DFT results

According to PBEsol (partly with r2SCAN force constants) + T-matrix, a C_Ga center in cubic GaSb (charge +1) (remark: not checked against measurements; the defect's scattering is probably a little low; a charged defect's resonance can depend on the cell's size; the host's gap nearly or wholly closes in this functional; sensitive to a small gap between the defect's levels) has a frequency of the lowest phonon-scattering resonance, sharp or broad, determined from scattering phase shifts of 2.5 THz.